Calculated properties

Formula, Space group, Theory, Result
Sc₂FeRh₉, P4/mmm, r²SCAN, bulk elastic modulus 216 GPa
Ca₆Au₅Ge, Cmmm, r²SCAN, Fermi-level density of states g(E_F) in the presence of SOC 0.44 per eV per atom
LaInF₆, Fm3̄m, r²SCAN, EFG V_zz (La) 0.00 ×10²¹ V/m²; EFG V_zz (In) 0.00 ×10²¹ V/m²; EFG V_zz (F) 8.32 ×10²¹ V/m²; asymmetry parameter η of the F EFG tensor 0.00
BaAg₂Te₂, Pnma, r2SCAN+rVV10, ∂E_g/∂p 14.3 meV/GPa; calculated slope of E_g versus the natural logarithm of volume -0.66 eV; calculated rate of change of the minimum vertical gap with the natural logarithm of volume -0.66 eV; hydrostatic bulk modulus 46.0 GPa
BaPr₂Ti₃O₁₀, Cmcm, r²SCAN, number of electrons in occupied 5p states per Ba atom 5.9; band center ε_5p − E_VBM of occupied Ba states -10.34 eV; number of electrons in occupied 5d states per Pr atom 1.2; band center ε_5d − E_VBM of occupied Pr states -2.75 eV; number of electrons in occupied 3d states per Ti atom 2.0; band center ε_3d − E_VBM of occupied Ti states -3.02 eV
CaPtV₂O₈, P3̄m1, r2SCAN shifted to the HSE06 gap, index of refraction at 589 nm for light polarized perpendicular to the c-axis 2.27; c-axis refractive index at 589 nm 2.24
Ag₂ZrTi₂S₆, P3̄1m, r²SCAN, mean Bader charge on silver atoms 0.54 e; mean Bader charge on zirconium atoms 2.11 e; mean Bader charge on titanium atoms 1.73 e; mean Bader charge on sulfur atoms -1.11 e
Bi₂Ta₆O₁₉, P6₃/mcm, r²SCAN, mean Bader charge on bismuth atoms 2.28 e; mean Bader charge on tantalum atoms 3.08 e; mean Bader charge on oxygen atoms -1.21 e
LiSr₂TcN₄, P2₁/m, r²SCAN, elastic constant C46 -6.1 GPa
Na₃PaGe₂Te₆, C2/m, r2SCAN with spin–orbit coupling, spin splitting of the valence band 0.00 meV; valence-band linear Rashba/Dresselhaus spin-splitting coefficient 0.00 eV Å; energy separation of the spin-split conduction bands 0.00 meV; conduction band spin splitting parameter α_c 0.00 eV Å
Y₆Ru₂Cu, Immm, r²SCAN, interband ε_2 at 0.5 eV 71; interband ε_2 at 0.75 eV 46; interband ε_2 at 1 eV 36; interband ε_2 at 1.25 eV 33; interband ε_2 at 1.5 eV 25; interband ε_2 at 2 eV 21
KSnF₅, C2/c, r²SCAN, E_f -2.9 eV atom⁻¹